Computed values

| Compound | Symmetry | Case | Theory | Remark | Result |
|---|---|---|---|---|---|
| chalcopyrite MgSiN2 | - | -2.4% biaxial strain in the (001) plane | r²SCAN | - | energy relative to the unstrained cell 7.680 meV/atom; mean in-plane stress, positive in tension -4.897 GPa |
| Fe2NiB3 | Cmcm, #63 | -4.5% biaxial strain in the (001) plane, other dimensions held | MACE-MPA-0 (machine-learned potential) | - | energy relative to the unstrained cell 63.35 meV/atom; mean in-plane stress, positive in tension -34.52 GPa |
| 14H-SiC | - | -1.2% biaxial strain in the (0001) plane | GFN1-xTB (tight binding) | - | energy relative to the unstrained cell 5.103 meV/atom; mean in-plane stress, positive in tension -6.137 GPa |
| Mg3PAs | Cmme | -2.4% uniaxial strain along [001] | PBEsol | - | energy relative to the unstrained cell 3.550 meV/atom; uniaxial stress, positive in tension -2.099 GPa |
| YScO3 | P2/m | +1% biaxial strain in the (001) plane | PET-OMAD-S+D3(BJ) (machine-learned potential) | - | energy relative to the unstrained cell 1.066 meV/atom; mean in-plane stress, positive in tension 1.441 GPa |
| Ba2LaCu3O7 | Pmmm, #47 | -3% biaxial strain in the (001) plane | PBEsol | doubtful | energy relative to the unstrained cell 23.10 meV/atom |
| Ta3NbO10 | Amm2 | -2.4% biaxial strain in the (001) plane | PBEsol | - | energy relative to the unstrained cell 10.71 meV/atom; mean in-plane stress, positive in tension -4.023 GPa |
| MgZnSe2 | P63mc | +2.4% biaxial strain in the (0001) plane | PBE | - | energy relative to the unstrained cell 7.898 meV/atom; mean in-plane stress, positive in tension 2.075 GPa |
| Cd2Hg2SeTe3 | Cm | +1.12% shear strain between [100] and [010] | PBE | - | energy relative to the unstrained cell 0.148 meV/atom; shear stress 0.121 GPa |
| RuNiAl4 | R-3m, #166 | +2% biaxial strain in the (10-10) plane | PET-OMat-S (machine-learned potential) | - | energy relative to the unstrained cell 6.246 meV/atom; mean in-plane stress, positive in tension 3.037 GPa |
| polar orthorhombic ZrO2 | - | -1% biaxial strain in the (100) plane | rigid-ion Morse (force field) | - | energy relative to the unstrained cell 3.788 meV/atom; mean in-plane stress, positive in tension -5.361 GPa |
| Co2PtPdSi2 | P-4m2, #115 | +3% uniaxial strain along [001] | PET-OMAD-S (machine-learned potential) | - | energy relative to the unstrained cell 9.703 meV/atom; uniaxial stress, positive in tension 7.515 GPa |
| PbCdSeTe | R3m, #160 | -1.5% biaxial strain in the (0001) plane | PBE | - | energy relative to the unstrained cell 2.990 meV/atom; mean in-plane stress, positive in tension -1.065 GPa |
| Zn3InAlO6 | R3m, #160 | +2% biaxial strain in the (0001) plane, other dimensions held | LDA | - | energy relative to the unstrained cell 10.36 meV/atom; mean in-plane stress, positive in tension 7.070 GPa |
| Ga4Te3Se | P3m1 | +2.25% biaxial strain in the (0001) plane | PBE+D3(BJ) | - | energy relative to the unstrained cell 7.138 meV/atom; mean in-plane stress, positive in tension 1.805 GPa |
| BaSrZr2O6 | R3m, #160 | +0.75% biaxial strain in the (0001) plane | rigid-ion Morse (force field) | doubtful | energy relative to the unstrained cell 1.509 meV/atom; mean in-plane stress, positive in tension 2.185 GPa |
| Cd6S2Se3Te | P31m, #157 | -1.2% uniaxial strain along [0001] | PBEsol | - | energy relative to the unstrained cell 0.839 meV/atom; uniaxial stress, positive in tension -0.710 GPa |
| rock-salt NbC | Fm-3m | +1.5% biaxial strain in the (001) plane | PET-OMat-S (machine-learned potential) | - | energy relative to the unstrained cell 9.772 meV/atom; mean in-plane stress, positive in tension 8.824 GPa |
| ReO3 | P6_322, #182 | +1.5% biaxial strain in the (0001) plane | MACE-MPA-0 (machine-learned potential) | - | energy relative to the unstrained cell 4.272 meV/atom; mean in-plane stress, positive in tension 3.817 GPa |
| ordered In0.8Ga0.2Sb | Imm2, #44 | -2.4% uniaxial strain along [001] | r²SCAN | - | energy relative to the unstrained cell 2.642 meV/atom; uniaxial stress, positive in tension -1.005 GPa |
| wurtzite BP | P63mc | +3% uniaxial strain along [11-20] | RPBE | - | energy relative to the unstrained cell 12.09 meV/atom; uniaxial stress, positive in tension 10.41 GPa |
| InGa2Al3N6 | P3m1, #156 | -1% uniaxial strain along [0001] | PET-OMat-S (machine-learned potential) | - | energy relative to the unstrained cell 1.162 meV/atom; uniaxial stress, positive in tension -3.067 GPa |
| Sn3Ge4Si5 | P3m1, #156 | -1.5% biaxial strain in the (0001) plane, other dimensions held | GFN1-xTB (tight binding) | - | energy relative to the unstrained cell 5.331 meV/atom; mean in-plane stress, positive in tension -2.312 GPa |
| InGa2As3 | Imm2, #44 | +1% biaxial strain in the (010) plane | r²SCAN | - | energy relative to the unstrained cell 2.144 meV/atom; mean in-plane stress, positive in tension 1.384 GPa |
| WTe2 | - | sheet, +1.6% biaxial strain in its plane | PBE | - | energy relative to the unstrained cell 5.536 meV/atom; mean in-plane stress, positive in tension 1.577 N/m |
| Li2BiNbO6 | Amm2, #38 | -3% uniaxial strain along [010] | PBEsol | - | energy relative to the unstrained cell 3.584 meV/atom; uniaxial stress, positive in tension -2.593 GPa |
| ordered Ta0.8Nb0.2N | Amm2, #38 | -3% biaxial strain in the (001) plane, other dimensions held | PBE | - | energy relative to the unstrained cell 57.48 meV/atom; mean in-plane stress, positive in tension -29.79 GPa |
| Cu2InAlTe4 | I-4 | -1.2% uniaxial strain along [110] | PET-OMAD-S (machine-learned potential) | - | energy relative to the unstrained cell 0.742 meV/atom; uniaxial stress, positive in tension -0.695 GPa |
| ordered Si0.5Ge0.5 | Amm2, #38 | +1.2% biaxial strain in the (100) plane | PET-MAD-S 1.6 (machine-learned potential) | - | energy relative to the unstrained cell 3.332 meV/atom; mean in-plane stress, positive in tension 1.990 GPa |
| rutile-type SiO2 | - | +2.4% shear strain between [100] and [001] | LDA | - | energy relative to the unstrained cell 3.499 meV/atom; shear stress 6.041 GPa |
| Ni2AsBr | P-4m2, #115 | +2.4% uniaxial strain along [100] | MACE-MPA-0 (machine-learned potential) | - | energy relative to the unstrained cell 1.977 meV/atom; uniaxial stress, positive in tension 1.375 GPa |
| Cs4PbSnSe6 | Cm | +2% biaxial strain in the (001) plane | PET-OMat-S (machine-learned potential) | - | energy relative to the unstrained cell 1.782 meV/atom; mean in-plane stress, positive in tension 0.315 GPa |